First-principles data

When D0a Ni$_{3}$Nb is calculated with r2SCAN, the superconducting temperature at other mu star (0.10) is 0.00 K and the superconducting temperature at other mu star (0.16) is 0.00 K.